DFT results

Formula & Symmetry & Case & Functional & Remark & Result \\
\hline
SnSSe & C2/c & - & LDA & doubtful & hole conductivity effective mass (directional harmonic mean) 1.476 m₀ \\
Cs$_{2}$MgSn & Cmcm & - & vdW-DF & doubtful: the gap is so narrow that the bands may be inverted & hole conductivity effective mass (directional harmonic mean) 0.885 m₀ \\
KMgAgSe2 & P2/c & - & r2SCAN & - & hole conductivity effective mass (directional harmonic mean) 0.607 m₀ \\
RbScTe2 & R-3m & - & PBEsol & - & hole conductivity effective mass (directional harmonic mean) 0.270 m₀; G$_{VRH}$ 19.25 GPa; Young's modulus E in the Hill approximation 48.27 GPa; C11 58.96 GPa; C12 17.07 GPa \\
BeTlCl$_{3}$ & C2/m & - & r2SCAN+rVV10 & - & hole conductivity effective mass (directional harmonic mean) 1.551 m₀ \\
Sc$_{4}$SiGe$_{3}$O$_{14}$ & P1 & - & PBEsol & - & hole conductivity effective mass (directional harmonic mean) 1.630 m₀; mixing energy relative to Sc$_{2}$Si$_{2}$O$_{7}$ and Sc$_{2}$Ge$_{2}$O$_{7}$ in the P21/c structure 2.779 meV per atom \\
K3NaH4S4 & P1 & - & TASK & doubtful & hole conductivity effective mass (directional harmonic mean) 4.352 m₀ \\
AlIn7Se8 & Cm & - & rev-vdW-DF2 & - & hole conductivity effective mass (directional harmonic mean) 0.131 m₀; mixing energy relative to InSe and AlSe in the P63/mmc structure 3.262 meV per atom \\
Pb2FeTaO6 & I4/m & - & r2SCAN+rVV10 & not the ground state; doubtful & hole conductivity effective mass (directional harmonic mean) 0.733 m₀ \\
aluminium oxychloride & Pca2$_{1}$ & two-dimensional structure, 2 layers & LDA & - & hole conductivity effective mass (directional harmonic mean) 1.347 m₀ \\
ZrPt2Se5Te & Cm & - & r2SCAN+D3(BJ) & - & hole conductivity effective mass (directional harmonic mean) 0.759 m₀ \\
HgMg$_{2}$S$_{2}$Te & P3m1 & - & r2SCAN+D3(BJ) & - & hole conductivity effective mass (directional harmonic mean) 0.255 m₀ \\
ordered Si$_{0.5}$Ge$_{0.5}$C & Pmn2$_{1}$ & - & r2SCAN+D3(BJ) & - & hole conductivity effective mass (directional harmonic mean) 0.610 m₀; mixing energy relative to SiC and GeC in the P42/mnm structure 17.07 meV per atom \\
Hg$_{2}$ZnS$_{3}$ & Cmc2$_{1}$ & - & r2SCAN & - & hole conductivity effective mass (directional harmonic mean) 0.214 m₀ \\
Cs2AgIrCl6 & Fm-3m & - & r2SCAN+SOC & - & hole conductivity effective mass (directional harmonic mean) 3.638 m₀ \\
Y$_{2}$CI$_{2}$ & P$\bar{3}$m1 & two-dimensional structure, 1 layer & r2SCAN+D3(BJ) & - & hole conductivity effective mass (directional harmonic mean) 0.379 m₀ \\
LiSr$_{4}$Nb$_{3}$O$_{12}$ & Im$\bar{3}$m & - & PBEsol & doubtful & hole conductivity effective mass (directional harmonic mean) 1.257 m₀ \\
Lu$_{2}$TaNbO$_{8}$ & P2 & - & PBEsol & - & hole conductivity effective mass (directional harmonic mean) 1.725 m₀; mixing energy relative to LuTaO$_{4}$ and LuNbO$_{4}$ in the P2/c structure 0.280 meV per atom \\
PtTeSe4 & P-1 & sheet, 2 layers & r2SCAN+D3(BJ) & - & hole conductivity effective mass (directional harmonic mean) 0.698 m₀ \\
zinc metatitanate & Cmc2$_{1}$ & - & PBEsol & doubtful & hole conductivity effective mass (directional harmonic mean) 1.738 m₀ \\
lutetium pyrosilicate & P2$_{1}$/c & - & PBEsol & doubtful & hole conductivity effective mass (directional harmonic mean) 1.811 m₀ \\
Ra$_{4}$TeSH$_{4}$ & Cmmm & - & MS2 & doubtful & hole conductivity effective mass (directional harmonic mean) 1.839 m₀ \\
In2HfO5 & Cmcm & - & r2SCAN+D3(BJ) & - & hole conductivity effective mass (directional harmonic mean) 1.500 m₀ \\
LiH$_{3}$S$_{2}$ & C2/m & - & r2SCAN+D3(BJ) & doubtful & hole conductivity effective mass (directional harmonic mean) 1.369 m₀ \\
HfSSe & C2/m & sheet, 5 layers & rVV10 & - & hole conductivity effective mass (directional harmonic mean) 0.199 m₀ \\
Mo$_{3}$WOs$_{2}$Te$_{8}$ & P1 & - & PBEsol+U & - & hole conductivity effective mass (directional harmonic mean) 0.489 m₀ \\
Ca$_{2}$C$_{3}$ & Pnnm & - & PBEsol & - & hole conductivity effective mass (directional harmonic mean) 1.382 m₀; G$_{VRH}$ 12.72 GPa; Young's modulus E in the Hill approximation 35.85 GPa; highest Γ-point phonon frequency of the simulation cell 1681 cm^-1; isotropic Poisson ratio (VRH) 0.409; polycrystalline longitudinal sound velocity 5.960 km s⁻¹ \\
BaBi$_{2}$F$_{12}$ & P$\bar{1}$ & two-dimensional structure, 2 layers & r2SCAN+D4 & doubtful & hole conductivity effective mass (directional harmonic mean) 7.672 m₀ \\
MnAs$_{2}$F$_{12}$ & P$\bar{1}$ & - & r2SCAN & doubtful & hole conductivity effective mass (directional harmonic mean) 6.583 m₀ \\
aluminum monosulfide & C2/m & - & rev-vdW-DF2 & - & hole conductivity effective mass (directional harmonic mean) 1.073 m₀ \\
Ba2UMnS5O & I4mm & - & HSE06 & doubtful & hole conductivity effective mass (directional harmonic mean) 0.656 m₀ \\
NaAg$_{2}$Cl$_{3}$ & I4/mmm & - & r2SCAN & - & hole conductivity effective mass (directional harmonic mean) 0.758 m₀ \\